DFT results

- MoBiO4 [Pnc2]: LDA density of states within about 0.4 eV of the Fermi level 0.433 states/eV per atom, spin polarisation near the Fermi level 14.71 %, largest spin moment on one atom 0.621 μB